First-principles data

Calculations on Hf3Al (space group Cmcm) with r²SCAN yield a shear modulus G of 61 GPa and a Young's modulus (Y) of 155 GPa.

Calculations on Ti4MoC4 (space group I4/m) with GGA-PBEsol yield a shear modulus G of 154 GPa and a Young's modulus (Y) of 380 GPa.

With r²SCAN, we obtain for monoclinic Cu₅Pt₆As (space group C2/m, No. 12) a shear modulus G of 57 GPa and a Young's modulus (Y) of 155 GPa.

Calculations on rhombohedral Co₁₂GdB₆ (space group R3̄m, No. 166) with r²SCAN yield a shear modulus G of 120 GPa and a Young's modulus (Y) of 303 GPa.

Calculations on trigonal TlTc₂Zr₃ (space group P3̄m1, No. 164) with r²SCAN yield a shear modulus G of 53 GPa and a Young's modulus (Y) of 143 GPa.

With r²SCAN, we obtain for tetragonal TaHf₄N₄ (space group I4/m, No. 87) a shear modulus G of 158 GPa and a Young's modulus (Y) of 395 GPa.

With r2SCAN+rVV10, we obtain for rhombohedral ZnAuK₂ (space group R3m, No. 160) a shear modulus G of 4 GPa and a Young's modulus (Y) of 10 GPa.

With r²SCAN, we obtain for hexagonal PbPdGd (space group P6̄2m, No. 189) a shear modulus G of 30 GPa and a Young's modulus (Y) of 80 GPa.

With r2SCAN+rVV10, we obtain for tetragonal Sn₁₆Zn₈Cd₇TaSb₃₂ (space group P4̄, No. 81) a shear modulus G of 21 GPa and a Young's modulus (Y) of 54 GPa.

Calculations on orthorhombic AlFe₃Mn₄ (space group Immm, No. 71) with r²SCAN yield a shear modulus G of 70 GPa and a Young's modulus (Y) of 173 GPa.

Calculations on V2FeGe (space group Ama2) with r²SCAN yield a shear modulus G of 102 GPa and a Young's modulus (Y) of 254 GPa.

With r2SCAN+U, we obtain for rhombohedral Ni₈TiSn₇B₁₆O₄₈ (space group R3̄, No. 148) a shear modulus G of 93 GPa and a Young's modulus (Y) of 237 GPa.

With r²SCAN, we obtain for HgAs2O6 (space group P-31m) a shear modulus G of 45 GPa and a Young's modulus (Y) of 122 GPa.

Calculations on SrV4O10 (space group P-1) with r2SCAN+U yield a shear modulus G of 46 GPa and a Young's modulus (Y) of 119 GPa.

Calculations on Ta2PdSe4S2 (space group C2/m) with r2SCAN+rVV10 yield a shear modulus G of 23 GPa and a Young's modulus (Y) of 59 GPa.

With r2SCAN+rVV10, we obtain for trigonal WZnB₄C₁₆N₁₆ (space group P3̄m1, No. 164) a shear modulus G of 9 GPa and a Young's modulus (Y) of 24 GPa.